Computed values

## amorphous HfO2 surface bearing 6.7 OH groups per nm², reaction [C4H9S]* + ZnEt2 → Et* + [C4H9S]ZnEt (ZnEt2 = diethylzinc) at a full inhibitor layer of butanethiol (bound by BuSH + OH* → C4H9S* + H2O; 3.3 per nm²), in-plane cell area 1.19 nm², pressure of the gas 10 Pa
transition-state theory on rev-vdW-DF2//r2SCAN+rVV10 results
remark: not checked against measurements; from a constrained structure, not a true saddle; one patch of a glass that a learned potential made; the constraint may raise the top; with estimated vibrations
log10 of the rate constant from the adsorbed state in s⁻¹ at 250 °C: 5.4

## (0001) face of beta-Si3N4 with a mixed termination of 6.0 Cl and 6.0 NH per square nanometre, reaction N-H* + HfCp(NMe2)3 → N-Hf(C5H5)(NMe2)2* + HNMe2 (HfCp(NMe2)3 = (cyclopentadienyl)tris(dimethylamido)hafnium), in-plane cell area 1.50 nm², pressure of the gas 10 Pa
transition-state theory on optB88-vdW//r2SCAN+rVV10 results
remark: r2SCAN+rVV10 missed its lab check on sticking probabilities; a higher saddle may lie on the way; an unconfirmed saddle; an upper limit; with estimated vibrations
log10 of the rate constant from the adsorbed state in s⁻¹ at 250 °C: -23.8

## bare (110) face of molybdenum, reaction Si(NCO)4 → Si(NCO)3* + NCO* at a full inhibitor layer of aniline (bound by aniline → C6H6N* + ½ H2; 2.6 per nm²), in-plane cell area 1.54 nm², pressure of the gas 10 Pa
transition-state theory on rev-vdW-DF2//r2SCAN+rVV10 results
remark: not checked against measurements; an unconfirmed saddle; with estimated vibrations
log10 of the rate constant from the adsorbed state in s⁻¹ at 250 °C: -7.4

## amorphous Al2O3 surface bearing 7.2 OH groups per nm², reaction O-H* + MoCl5 → O-MoCl4* + HCl at a full inhibitor layer of phenylphosphonic acid (bound by PhPO3H2 + OH* → PC6H6O3* + H2O; 3.6 per nm²), in-plane cell area 1.11 nm², pressure of the gas 10 Pa
transition-state theory on rev-vdW-DF2//r2SCAN+rVV10 results
remark: not checked against measurements; a higher saddle may lie on the way; one patch of a glass that a learned potential made; the slab has a lower form; with estimated vibrations
log10 of the rate constant from the adsorbed state in s⁻¹ at 400 °C: -18.2

## bare (110) face of tungsten, reaction [C4H9S]* + Al(iBu)3 → iBu* + [C4H9S]Al(iBu)2 (Al(iBu)3 = triisobutylaluminium) at a full inhibitor layer of butanethiol (bound by BuSH → C4H9S* + ½ H2; 6.1 per nm²), in-plane cell area 1.48 nm², pressure of the gas 10 Pa
transition-state theory on rev-vdW-DF2//r2SCAN+rVV10 results
remark: not checked against measurements; an inhibitor lifts off the surface, over an unknown barrier; from a constrained structure, not a true saddle; with estimated vibrations
log10 of the rate constant from the adsorbed state in s⁻¹ at 250 °C: -44.1

## bare Ru(0001), reaction [C2H5O]* + Ru(EtCp)(dmpd) → dmpd* + [C2H5O]Ru(EtCp) (Ru(EtCp)(dmpd) = (2,4-dimethylpentadienyl)(ethylcyclopentadienyl)ruthenium) at a full inhibitor layer of ethanol (bound by EtOH → C2H5O* + ½ H2; 5.7 per nm²), 1.57 nm² cell, gas at 10 Pa
transition-state theory on rev-vdW-DF2//r2SCAN+rVV10 results
remark: not checked against measurements; a higher saddle may lie on the way; an inhibitor lifts off the surface, over an unknown barrier; from a constrained structure, not a true saddle; with estimated vibrations
log10 of the rate constant from the adsorbed state in s⁻¹ at 250 °C: -13.1

## model Ru native oxide: disordered RuO2 overlayer on Ru(0001), 3.8 OH per nm², reaction O-H* + Ru(tmm)(CO)3 → O-Ru(CO)3(tmm·H)* (Ru(tmm)(CO)3 = tricarbonyl(trimethylenemethane)ruthenium) at a full inhibitor layer of acetylacetone (enol) (bound by Hacac + OH* → C5H7O2* + H2O; 2.5 per nm²), less one molecule per cell,, in-plane cell area 1.57 nm², pressure of the gas 10 Pa
transition-state theory on rev-vdW-DF2//r2SCAN+rVV10 results
remark: not checked against measurements; from a constrained structure, not a true saddle; its electronic state is in doubt; one patch of a glass that a learned potential made; the true top may be higher; with estimated vibrations
log10 of the rate constant from the adsorbed state in s⁻¹ at 250 °C: 1.0
log10 kr (reverse reaction, kr in s⁻¹) at 250 °C: 5.0
log10 of the forward turnover frequency in s⁻¹ at 250 °C, neglecting the reverse reaction: -5.9

## bare Cu(111), reaction Ru(EtCp)2 → Ru(EtCp)* + EtCp* (Ru(EtCp)2 = bis(ethylcyclopentadienyl)ruthenium) at a full inhibitor layer of 1,2-ethanedithiol (bound by ethanedithiol → C2H5S2* + ½ H2; 6.1 per nm²), 1.48 nm² cell, gas at 10 Pa
transition-state theory on optB88-vdW//r2SCAN+rVV10 results
remark: not checked against measurements; a surface atom is drawn up, over an unknown barrier; from a constrained structure, not a true saddle; with estimated vibrations
log10 of the rate constant from the adsorbed state in s⁻¹ at 250 °C: -10.7

## amorphous SiO2 with 4.1 F per nm², reaction MoOCl4 → MoOCl4* (with its Mo=O added across a bond of the surface's Si, which opens), 1.45 nm² cell, gas at 10 Pa
transition-state theory on HSE06-D3(BJ)//r2SCAN+rVV10 results
remark: r2SCAN+rVV10 missed its lab check on sticking probabilities; a higher saddle may lie on the way; one patch of a glass that a learned potential made; the slab has a lower form; with estimated vibrations
log10 of the rate constant from the adsorbed state in s⁻¹ at 250 °C: -3.4

## bare cubic TaN(100), distorted, reaction Ru(EtCp)(dmpd) → C14H19Ru* + H* (by C-H scission, with the H going to the surface's N; Ru(EtCp)(dmpd) = (2,4-dimethylpentadienyl)(ethylcyclopentadienyl)ruthenium), 1.54 nm² cell, gas at 10 Pa
transition-state theory on rev-vdW-DF2//r2SCAN+rVV10 results
remark: this method missed its lab check on sticking probabilities; a higher saddle may lie on the way; a structure isn't fully relaxed; crowded by its periodic images; its electronic state is in doubt; the adsorbed molecule has a nearly broken bond; the ideal slab's distortion is peculiar to this cell; with estimated vibrations
log10 of the rate constant from the adsorbed state in s⁻¹ at 250 °C: -4.9

## clean TiN(100) surface, reaction NiCp2 → Ni(C5H5)* + C5H5* (NiCp2 = bis(cyclopentadienyl)nickel) at a full inhibitor layer of butanethiol (bound by BuSH → C4H9S* + ½ H2; 5.6 per nm²), less one molecule per cell,, in-plane cell area 1.78 nm², pressure of the gas 10 Pa
transition-state theory on optB88-vdW//r2SCAN+rVV10 results
remark: not checked against measurements; from a constrained structure, not a true saddle; the inhibitors move aside, over an unknown barrier; the reference layer relaxed to a lower form; with estimated vibrations
log10 of the rate constant from the adsorbed state in s⁻¹ at 250 °C: -28.3

## amorphous MoO3 with an OH density of 4.1 nm⁻², as a model of native Mo oxide, reaction [C2H3O2]* + MoO2Cl2 → Cl* + [C2H3O2]MoO2Cl* at a full inhibitor layer of acetic acid (bound by AcOH + OH* → C2H3O2* + H2O; 4.1 per nm²), less one molecule per cell,, in-plane cell area 1.46 nm², pressure of the gas 10 Pa
transition-state theory on rev-vdW-DF2//r2SCAN+rVV10 results
remark: not checked against measurements; a structure isn't fully relaxed; from a constrained structure, not a true saddle; one patch of a glass that a learned potential made; the reference layer relaxed to a lower form; with estimated vibrations
log10 of the rate constant from the adsorbed state in s⁻¹ at 400 °C: 8.9